Q: What does r2SCAN+rVV10 give for InLiNa2I4 in Cmcm?
A: The electric field gradient Vzz at Na is 0.21 ×10²¹ V/m², the asymmetry parameter of the electric field gradient at Na is 0.39, the magnitude of the Na quadrupole coupling constant is 0.521 MHz, the position of the highest-frequency peak in the sodium NQR spectrum is 0.267 MHz, the electric field gradient Vzz at Li is 0.00 ×10²¹ V/m² and the electric field gradient Vzz at In is -1.85 ×10²¹ V/m².